DFT results

r2SCAN+rVV10 run on brookite-type TiO₂ in which hafnium replaces 1 of the titanium atoms in 16 formula units, sp. gr. P1, zero external stress (remark: not checked against measurements; the brookite cell's phonons weren't tested) finished: min(a, b, c) = 5.147 angstrom, intermediate lattice parameter = 5.461 angstrom, largest unit cell length = 9.211 angstrom, volume per f.u. = 32.36 Å³, max. displacement from ideal site = 0.16 angstrom
rev-vdW-DF2//r2SCAN+rVV10 run on a-HfO₂ with an areal fluorine density of 6.7×10¹⁴ cm⁻², reaction HfCl3* + F* + SiCl4(g) → HfCl4* + SiFCl3(g) at a top Hf atom (originally bonded to 5 F and 1 O), 1.19 nm² surface cell (remark: not checked against measurements; a state may be metastable; one patch of a glass that a learned potential made; the surface is metastable, as it has a lower form) finished: ΔE_rxn for the ligand-uptake step = -0.26 eV
PBEsol ΔSCF on r2SCAN+rVV10 geometries run on Ru(0001), with a quarter layer of O in hcp hollows (2×2), surface Ru atom (bonded to 2 H and 9 Ru, and to Si of the adsorbate; 1.1 Å below the adsorbate-free surface's top heavy atom) beside reacted SiH3(NiPr2) (split into C6H14NSi (on O and Ru) and 3 × H (on Ru)), coverage 0.99 per nm² (remark: its lab check passed, but had no case like this; other products may be lower) finished: Ru 3d5/2 core-level binding energy (CLBE, Fermi-level reference, aligned to one measured peak) = 279.69 eV, XPS chemical shift of Ru 3d5/2 from the substrate component = -0.30 eV
PBE0-D3(BJ) run on gas-phase reaction ZnCl2(AsH3) → ZnCl2 + AsH3 finished: r(Zn-As), leaving ligand, reactant geometry = 2.647 angstrom, Σ(Wiberg-Mayer bond orders) to the leaving ligand = 0.19, relaxed force constant (1/compliance constant) of the scissile bond = 29 N/m, total Bader charge of the departing ligand in the reactant complex = 0.16 e, bond snapping energy (electronic, unrelaxed fragments) = 62 kJ/mol
optB88-vdW//r2SCAN+rVV10 run on clean Mo(110), reaction MoO2Cl2 → MoO2Cl* + Cl* at a full inhibitor layer of 1,3-dimethylimidazol-2-ylidene (bound by IMe → C5H7N2* + ½ H2; 2.6 per nm²), 1.54 nm² supercell (remark: not checked against measurements; the inhibitors move aside, over an unknown barrier) finished: reaction energy to the adsorbed products, relative to the separated reactants = -3.24 eV
detailed balance with unit sticking on rev-vdW-DF2 run on CoH(PF3)4 adsorbed on Si-terminated CoSi2(111) (remark: this method missed its lab check on binding energies) finished: log10 k_des(200 °C) in s⁻¹ = 12.4, log10 k_des(300 °C) in s⁻¹ = 13.2, log10 k_des(400 °C) in s⁻¹ = 13.8
ωB97M-V/SMD//B3LYP-D4 run on the aqueous cleavage of the Si-O bond of SiF3-OSiH3 (a cluster model of SiO2) by F⁻ with NH4⁺, 3 further explicit waters, etchant at 1 mol/L, its parts already together, associative path (remark: this method missed its lab check; the change with temperature is unreliable) finished: largest free energy barrier at 80 °C measured from the reactants or any preceding minimum = 40.6 kJ/mol, lg(k/s⁻¹) per bond from Eyring theory at 80 °C and c(preassociated etchant) = 1 mol/L = 6.9
HSE06 run on alpha-alumina (R3̄c, No. 167), diffusion of O-site F via O vacancies, path: the lowest for long-range travel, charge +1 (remark: a rival form or path lies close; not checked against measurements) finished: lowest principal value of the elastic dipole difference, saddle point minus orientation-averaged ground state (positive = expansive) = -2.1 eV, middle principal value of the elastic dipole difference between the transition state and the orientational average of the ground state, positive for expansion = 6.2 eV, largest eigenvalue of ΔP_ij = P_ij(saddle) − ⟨P_ij(ground state)⟩ averaged over orientations (positive for lattice expansion) = 10.5 eV
ωB97M-V//ωB97X-D3(BJ) run on gas-phase ion-pair formation e⁻ + Hf(OiPr)3 → Hf(OiPr)2⁺ + OiPr⁻ + e⁻ (remark: not checked against measurements) finished: thermochemical threshold E_th(0 K) = 9.22 eV
transition-state theory on rev-vdW-DF2//r2SCAN+rVV10 run on β-Si₃N₄(0001) surface with OH and NH densities of 6.0 and 6.0 nm⁻², respectively, reaction O-H* + Hf(OiPr)4 → O-Hf(OiPr)3* + iPrOH (Hf(OiPr)4 = tetraisopropoxohafnium), lateral cell area 1.50 nm², under 10 Pa of gas (remark: this method missed its lab check on sticking probabilities; the slab has a lower form) finished: log10 of the net rate per site in s⁻¹ at 150 °C, ignoring competing reactions = 4.1, log10 of the net rate per site in s⁻¹ at 250 °C, ignoring competing reactions = 4.0, log10 of the net rate per site in s⁻¹ at 350 °C, ignoring competing reactions = 3.3, log10 of the net rate per site in s⁻¹ at 450 °C, ignoring competing reactions = 2.3
r2SCAN+rVV10 run on SiHCl₃ on an initially clean (110) surface of RuAl, molecular adsorption, coverage 1.00 nm⁻² (remark: at best metastable, as a reacted form is lower in r2SCAN+rVV10) finished: shortest interfacial Cl-Ru bond, adsorbate Cl to substrate Ru = 2.59 angstrom, largest Si-Cl bond length change upon adsorption = 0.024 angstrom, largest Si-H bond length change upon adsorption = 0.002 angstrom
PBEsol run on Hf-substituted perovskite SrTiO₃ (1 Hf on Ti sites per 4 formula units), strained (001) film lattice-matched in plane to SrVO₃, P4 space group, indexed on the pseudocubic cell with a ≤ b (remark: not checked against measurements; for one orientation of the dopants; the cell is polar, so this may be a frozen ferroelectric's response; omits the quantum motion that keeps real SrTiO3 non-polar; includes local shifts around the defects) finished: ionic polarization P_ion (nominal charges) = 14.4 μC/cm²
ωB97M-V/C-PCM//B3LYP-D4 run on Si–N bond cleavage in the silicon nitride cluster model Si(NH₂)₃-N(SiH₃)₂ by two HF molecules in aqueous solution, 3 more waters included explicitly, 1 mol dm⁻³ etchant with its components already associated, proceeds associatively (remark: this method missed its lab check) finished: relative Gibbs energy of the pre-reactive complex (25 °C, separated reactants as zero) = -0.3 kJ/mol, ΔG_TS1 relative to the sum of the isolated reactants (Si–F bond making, T = 25 °C) = 5.3 kJ/mol, relative free energy ΔG of the adduct IM1 at 25 °C (separated reactants taken as zero) = -27.2 kJ/mol, ΔG(TS2, 2 H transfers) vs. separated reactants at 25 °C = -19.2 kJ/mol, free energy of intermediate 2 (an adduct) with respect to the isolated reactants at 25 °C = -47.2 kJ/mol, free energy of the Si–F bond-forming transition state TS3 relative to the isolated reactants at 25 °C = -37.5 kJ/mol
RPBE//rev-vdW-DF2 run on the reaction Ni(Cp)* → Ni* + (Cp)* on Al/Ni-terminated NiAl(110) precovered with 2.4 Ni(Cp) per nm², 1.64 nm² cell (remark: this method puts whole depositions too far uphill) finished: reaction energy at infinite separation of the adsorbed species = 1.07 eV
ωB97M-V/SMD//B3LYP-D4 run on HF₂⁻-mediated Si–O bond scission in the SiO₂ model cluster Si(OH)₃-OSiF₃ in water, with 3 extra explicit water molecules and 1 M etchant, via an associative route (remark: this method missed its lab check) finished: relative electronic energy of the pre-reactive complex (separated reactants set to zero) = -63.9 kJ/mol, relative electronic energy of TS1 (Si–F bond forming, separated reactants = 0) = -41.9 kJ/mol, electronic energy of the intermediate adduct with respect to the isolated reactants = -70.6 kJ/mol, E_elec(TS2, Si–O breaking and H transfer) − E_elec(separated reactants) = -45.7 kJ/mol, electronic energy of the product complex relative to the isolated reactants = -71.9 kJ/mol
r2SCAN+rVV10 run on CH2F2 adsorbed on α-quartz SiO2(0001) with 9.7 geminal silanols per nm², coverage 0.70 per nm², intact (remark: this method missed its lab check) finished: energy of adsorption, negative when adsorption is favorable = -0.30 eV